{"formula": "Nb2MoNi", "sg": "P4/mmm", "xc": "PBEsol", "⟨ρλ⟩ (orientational average) [10⁻¹⁶ Ω m²]": 8.456, "product of resistivity and electron mean free path in the ab plane [10⁻¹⁶ Ω m²]": 8.809, "c-axis resistivity scaling figure of merit (ρ_0λ) [10⁻¹⁶ Ω m²]": 7.829, "Hill-averaged Poisson ratio": 0.366, "longitudinal sound speed in the polycrystalline material [km/s]": 5.681, "polycrystalline transverse sound velocity [km/s]": 2.609}
{"formula": "Mo2IrNi", "sg": "Pmm2", "xc": "PBEsol", "Hill-averaged Poisson ratio": 0.294, "longitudinal sound speed in the polycrystalline material [km/s]": 6.070, "polycrystalline transverse sound velocity [km/s]": 3.278, "Debye temperature from elastic constants [K]": 454.9}
{"formula": "La2CdO2", "sg": "Fmmm", "xc": "vdW-DF2", "near-Fermi-level density of states (DOS, window half-width ≈ 0.4 eV) [states/eV per atom]": 0.648}
{"formula": "NiPd5In2Sn4", "sg": "Immm", "xc": "HISS", "calculated band-gap energy [eV]": 0.0}